First-principles data

* hexagonal Ta4TiN5 in P-6m2: r2SCAN meta-GGA electronic DOS in a window of about ±0.2 eV centered on the Fermi energy 0.287 states/eV per atom
* rhombohedral V2MnCoAs2 in R3m, -1.5% equibiaxial strain in (11-20): DFT (PBE) V/N 13.8 Å^3/atom
* orthorhombic Ga3PSb2 in C222: DFT-LDA E_f -0.19 eV/atom
* cubic tungstia, +2% equibiaxial strain in (001): DFT (PBEsol) strain energy 21.32 meV per atom, direction-averaged in-plane stress σ_ip (positive for tension) 12.17 GPa
* titanium(IV) oxide-II in Pbcn, +1.5% equibiaxial strain in (100), other strain components zero: DFT (PBE) average nearest-neighbor distance 1.886 Å, shortest bond length from O to its first coordination sphere 1.886 Å, d_max from O to its first coordination shell 2.161 Å
* MgCdS2 in P3m1: DFT-LDA calculated electronic band gap 2.02 eV
* CoPtPd2Ni4 in P4mm: PET-OMat-S (machine-learned potential) lowest optical phonon frequency at Γ (imaginary shown as negative) 104.7 cm⁻¹
* tetragonal AlBN2 in P-4m2, -2.4% equibiaxial strain in (001): PET-OMat-S+D3(BJ) (machine-learned potential) V/N 7.8 Å^3/atom
* orthorhombic ordered W0.5Mo0.5N in Pmm2, +3% equibiaxial strain in (001): DFT (PBE) electronic DOS in a window of about ±0.2 eV centered on the Fermi energy 0.557 states/eV per atom, avg. Fermi velocity v_F 5.052 10⁵ m/s, strain energy 41.20 meV per atom, direction-averaged in-plane stress σ_ip (positive for tension) 20.24 GPa
* NbW3Se6Te2, sheet: DFT-LDA (remark: doubtful) work function 5.02 eV
* monoclinic ordered SnS1.5Se0.5 in P2_1/m, -0.75% equibiaxial strain in (001): PBE+D3(BJ) lattice parameter a 6.373 Å, lattice parameter b 3.685 Å, cell parameter along the c axis 11.81 Å, volumetric mass density 4.941 g/cm3, average nearest-neighbor distance 2.599 Å, shortest bond length from Se to its first coordination sphere 2.694 Å
* tetragonal Fe3PtNi4 in P4/mmm, [001] axis strained uniaxially by +1%: WC magnetization M 1.40 μB per atom
* FeCoSn2 in P6/mmm: MACE-MPA-0 (machine-learned potential) single-crystal elastic constant C44 57.86 GPa
* tetragonal ordered Hf0.5Ti0.5O2 in I4_1/amd: DFT (PBEsol) V/N 12.0 Å^3/atom
* α′-Ag3In in Pm-3m: r2SCAN meta-GGA lowest optical phonon frequency at Γ (imaginary shown as negative) 89.57 cm⁻¹
* ScInAl2N4 in Pm: DFT (PBE) V/N 12.8 Å^3/atom
* monoclinic CuScW2O8 in P2: DFT (PBEsol) (remark: doubtful) reciprocal of the direction-averaged inverse hole effective mass 2.131 m_e
* trigonal InGa2N3 in P3m1, -1% equibiaxial strain in (0001): DFT (PBEsol) V/N 12.5 Å^3/atom
* Fe3PdNi2 in C2/m: DFT (PBEsol) shortest bond length from Pd to its first coordination sphere 2.566 Å, d_max from Pd to its first coordination shell 2.600 Å
* cubic ThSn3 in Pm-3m, keeping the ThRh3 lattice: DFT (PBEsol) compression modulus 412 GPa
* rhombohedral Hf2ZrCN in R3m: PET-MAD-S 1.6 (machine-learned potential) V/N 14.7 Å^3/atom
* cubic Ti4Ni7Ge6 in Im-3m: PET-OMat-S (machine-learned potential) lowest optical phonon frequency at Γ (imaginary shown as negative) 29.11 cm⁻¹
* Ta3As5 in Pmmm, at 12 GPa: DFT (PBE) calculated electronic band gap 0.00 eV
* rock-salt lanthanum monosulphide in Fm-3m, at 3 GPa: PBEsol+SOC electronic DOS in a window of about ±0.2 eV centered on the Fermi energy 0.563 states/eV per atom, avg. Fermi velocity v_F 7.004 10⁵ m/s